First-principles data

Compound, Space group, Method, Maximum-to-minimum directional resistivity ratio, Electron-phonon resistivity at room temperature along the direction of highest conductivity [micro-ohm cm], Electrical resistivity of a square nanowire 8 nm wide at room temperature [micro-ohm cm], Electron momentum relaxation time at room temperature (Drude model) [fs], Drude plasma frequency ω_p from PBEsol [eV], ρ_ph(77 K) from Ziman's resistivity formula [micro-ohm cm]
Hf2CN, R-3m, DFT (PBEsol), 1.04, 10.00, 24.0, 10.2, 6.87, 0.97